DFT results

Task: estimate the r2SCAN meta-GGA result for Ru5Rh (C2/m, monoclinic) (-1.2% isotropic strain within the (001) plane).
Answer: volume 13.3 Å³/atom

Task: estimate the r2SCAN meta-GGA result for Cu5AuSn2 (Amm2, orthorhombic) (-1.5% isotropic strain within the (001) plane).
Answer: lattice constant a 4.226 Å, lattice constant b 5.636 Å, lattice constant c 10.03 Å, density 10.46 g/cm³, mean distance to the nearest neighbour 2.629 Å and shortest distance from Sn to its first shell of neighbours 2.705 Å

Task: estimate the EAM (force field) result for CoCu (P-3m1, trigonal) (5 GPa).
Answer: volume 11.1 Å³/atom

Task: estimate the DFT (PBEsol) result for potassium oxide (P4_2/mnm, tetragonal) (remark: doubtful).
Answer: hole mass (harmonic mean over directions) 3.786 m_e

Q: What does MACE-MPA-0 (machine-learned potential) give for Pt7Al (Fm-3m, cubic) (uniaxial strain ∥ [111]: +3%, transverse dimensions constant)?
A: The energy relative to the unstrained cell is 14.40 meV/atom and the uniaxial stress, positive in tension is 9.513 GPa.

Q: What does r2SCAN meta-GGA give for Ta11Cr (Cmmm) (at 8 GPa)?
A: The density of states within about 0.4 eV of the Fermi level is 1.153 states/eV per atom.

Q: What does rev-vdW-DF2 give for HfPt3Se6Te2 (P3m1)?
A: The density of states within about 0.4 eV of the Fermi level is 0.314 states/eV per atom.

Q: What does vdW-DF2 give for PuPt2Si2 (P4/nmm, tetragonal) ((001) in-plane biaxial strain of +1.5%, no out-of-plane cell relaxation) (remark: not the ground state)?
A: The density of states within about 0.2 eV of the Fermi level is 1.539 states/eV per atom, the spin polarisation near the Fermi level is 69.38 % and the largest spin moment on one atom is 5.105 μB.

Q: What does DFT (PBEsol) give for CoNi4Ru2Al4 (P3m1, trigonal) (+2.25% [11-20]/[1-100] shear strain)?
A: The mean distance to the nearest neighbour is 2.403 Å, the shortest distance from Ni to its first shell of neighbours is 2.418 Å and the longest distance from Ni to its first shell of neighbours is 2.917 Å.

Task: estimate the r2SCAN+rVV10 result for VPt2SSe5 (P3m1, trigonal) (in the TaPt2SSe5 lattice).
Answer: net magnetic moment 0.13 μB/atom

Q: What does r2SCAN meta-GGA give for alpha-lithium nitride (-1% isotropic strain within the (0001) plane)?
A: The computed band gap is 1.50 eV.
In the lab, unstrained Li3N (P6/mmm) shows a band gap of 2.2 eV (300 K).

Task: estimate the r2SCAN meta-GGA result for Na2TlNbO4 (I-42m, tetragonal) ((110) in-plane biaxial strain of +2%, no out-of-plane cell relaxation).
Answer: hole mass (harmonic mean over directions) 2.428 m_e, energy relative to the unstrained cell 3.447 meV/atom and mean in-plane stress, positive in tension 1.788 GPa